First-principles data

crystal & case & method & remark & log10 of the uptake rate on TiN(100) over that on SiO$_2$ at 250 °C & log10 of the uptake rate on TiN(100) over that on SiO$_2$ at 400 °C & log10 of the uptake rate on TiN(100) over that on SiO$_2$ at 550 °C \\
\hline
bare TiN(100) versus amorphous SiO$_2$ with 4.1 OH per nm² & initial uptake of MoCl5 after the inhibitor 3-hexyne (100 Pa; a layer with a one-molecule gap in each cell wherever it stays), precursor at 10 Pa & transition-state theory on optB88-vdW//r²SCAN+rVV10 (no better than guessing on published processes) & r2SCAN+rVV10 missed its lab check on sticking probabilities; first steps on ideal surfaces, not a film's selectivity; one patch of a glass that a learned potential made; the slab has a lower form; this approach missed its lab check on selectivity; uptake on SiO2 may be too low; uptake on TiN(100) is rough & 0.0 & 0.4 & 1.0 \\